First-principles data

Task: estimate the PET-MAD-S 1.6 (machine-learned potential) result for YAl3N4 (Pm-3m).
Answer: formation energy -1.15 eV/atom

Q: What does DFT (LDA) give for Pb3Ge (C2/m)?
A: The formation energy is 0.13 eV/atom.

Q: What does r2SCAN+rVV10 give for TiBiFe2O6 (R3) (remark: not the ground state; doubtful: it includes the strain energy of another functional's geometry)?
A: The formation energy is -2.01 eV/atom.

Q: What does DFT (PBE) give for CdMnO2 (R-3m)?
A: The formation energy is -1.07 eV/atom.

Task: estimate the DFT (r2SCAN) result for Na2MnFeF6 (C2/m) (remark: not the ground state; doubtful: it includes the strain energy of another functional's geometry).
Answer: formation energy -2.76 eV/atom

Task: estimate the PET-OMat-S (machine-learned potential) result for FePd3PtNi3 (P-4m2).
Answer: formation energy -0.05 eV/atom

Q: What does PW91 give for Li2NbAsO6 (R3) (remark: doubtful: it includes the strain energy of another functional's geometry)?
A: The formation energy is -2.04 eV/atom.

Task: estimate the DFT (r2SCAN) result for Ta3Zr2C5 (I4/mmm).
Answer: formation energy -0.86 eV/atom

Task: estimate the PET-MAD-S 1.6 (machine-learned potential) result for SnIn2S2Te2 (I-4m2).
Answer: formation energy -0.36 eV/atom

Task: estimate the revPBE result for AlGaP2 (Ima2) (remark: doubtful: it includes the strain energy of another functional's geometry).
Answer: formation energy -0.53 eV/atom

Task: estimate the RPBE result for HfSi3C4 (R3m).
Answer: formation energy -0.10 eV/atom

Q: What does DFT (PBE) give for Li8Te3O (Pm-3m)?
A: The formation energy is -1.08 eV/atom.

Q: What does MACE-MPA-0 (machine-learned potential) give for ScNi6AsP3 (P-6m2)?
A: The formation energy is -0.62 eV/atom.

Task: estimate the r2SCAN+rVV10 result for corundum-type Ti2O3 (R-3c) (remark: doubtful: it includes the strain energy of another functional's geometry).
Answer: formation energy -3.24 eV/atom
As measured, Ti2O3 (R-3c) has a formation enthalpy of -1537 kJ/mol (corundum).

Q: What does SCAN give for HfSn3S8 (I-42m) (remark: doubtful: it includes the strain energy of another functional's geometry)?
A: The formation energy is -0.58 eV/atom.

Q: What does SevenNet-l3i5 (machine-learned potential) give for Li2CuAl3O6 (C2/m)?
A: The formation energy is -2.39 eV/atom.

Task: estimate the DFT (PBEsol) result for Ni3Au (R-3m).
Answer: formation energy 0.18 eV/atom

Q: What does optB86b-vdW give for Li2TaNbS6 (R3) (remark: doubtful: it includes the strain energy of another functional's geometry)?
A: The formation energy is -1.10 eV/atom.

Q: What does WC give for W2MoS9 (Cmmm)?
A: The formation energy is -0.20 eV/atom.

Q: What does PET-MAD-S 1.6 (machine-learned potential) give for Li4AgBr5 (R-3m)?
A: The formation energy is -1.58 eV/atom.

Q: What does DFT (PBEsol) give for ThSi2 (I4/mmm)?
A: The formation energy is -0.37 eV/atom.
In the lab, ThSi2 (phase not stated) shows a formation enthalpy of -39.9 kcal/mol.

Q: What does SCAN give for ScLuAl2O6 (P21/c)?
A: The formation energy is -3.44 eV/atom.

Task: estimate the DFT (PBEsol) result for ScAuGe (P63mc).
Answer: formation energy -0.79 eV/atom

Q: What does DFT (r2SCAN) give for ScTiN2 (P4/mmm)?
A: The formation energy is -2.04 eV/atom.

Q: What does PBE+U give for Na4Co2O5 (P21/c)?
A: The formation energy is -1.57 eV/atom.

Task: estimate the MACE-MPA-0 (machine-learned potential) result for Ga2PN (Ima2) (Ima2 order).
Answer: formation energy -0.22 eV/atom

Q: What does DFT (r2SCAN) give for TaNbP2 (Imm2)?
A: The formation energy is -1.04 eV/atom.

Task: estimate the DFT (PBE) result for HfZr2O6 (C2) (remark: doubtful).
Answer: formation energy -3.23 eV/atom

Q: What does MACE-MPA-0 (machine-learned potential) give for La2YLuO6 (P3m1)?
A: The formation energy is -3.60 eV/atom.

Q: What does rSCAN give for ScY2InO6 (R3) (remark: doubtful: it includes the strain energy of another functional's geometry)?
A: The formation energy is -3.39 eV/atom.

Q: What does MACE-MPA-0 (machine-learned potential) give for PdCo3 (P-6m2)?
A: The formation energy is 0.08 eV/atom.

Task: estimate the DFT (PBE) result for Ca2Co12As7 (P-3).
Answer: formation energy -0.38 eV/atom